hexagonal GaN, Li–Mn defect pair (Li<sub>Ga</sub>–Mn<sub>Ga</sub>), charge -2, spin 2, about Cs symmetry, nucleus: Ga with 4 N at 1.89 to 1.96 Å, 3.15 Å from the atom with the most spin, mean of 2 alike
functional: HSE06
remark: the isotropic part lacks core polarization
A<sub>iso</sub>(⁶⁹Ga): 33.4 MHz
anisotropic part (A∥ − a<sub>iso</sub>)/2 of the ⁶⁹Ga hyperfine interaction: 1.72 MHz

zinc-blende GaP, Mg–vacancy defect pair (Mg<sub>Ga</sub>–V<sub>P</sub>), charge -1, spin 1/2, about Cs symmetry, nucleus: Ga with 4 P at 2.36 to 2.37 Å, 3.98 Å from the atom with the most spin
functional: DD-PBE0 on HSE06 geometries
remark: the isotropic part lacks core polarization
A<sub>iso</sub>(⁶⁹Ga): 84.3 MHz
anisotropic part (A∥ − a<sub>iso</sub>)/2 of the ⁶⁹Ga hyperfine interaction: 3.71 MHz

monoclinic Ga<sub>2</sub>O<sub>3</sub>, Pb-for-Ga substitution (Pb<sub>Ga</sub>), charge 0, spin 1/2, on the Ga site with 6 O at a mean 2.00 Å, about Cs symmetry, nucleus: Ga with 4 O at 1.81 to 1.85 Å, 3.44 Å from the atom with the most spin, mean of 2 alike
functional: HSE06
remark: this charge is never the stable one; the isotropic part lacks core polarization
A<sub>iso</sub>(⁶⁹Ga): 28.0 MHz
anisotropic part (A∥ − a<sub>iso</sub>)/2 of the ⁶⁹Ga hyperfine interaction: 1.92 MHz

zinc-blende GaAs [F-43m], Ga–Zn defect pair (Ga<sub>As</sub>–Zn<sub>Ga</sub>), charge 0, spin 1/2, about Cs symmetry, nucleus: Ga with 4 As at 2.45 to 2.46 Å, 6.16 Å from the atom with the most spin, mean of 2 alike
functional: DD-PBE0 on HSE06 geometries
remark: probably depends on the cell's size; the isotropic part lacks core polarization
A<sub>iso</sub>(⁶⁹Ga): 11.2 MHz
anisotropic part (A∥ − a<sub>iso</sub>)/2 of the ⁶⁹Ga hyperfine interaction: 5.65 MHz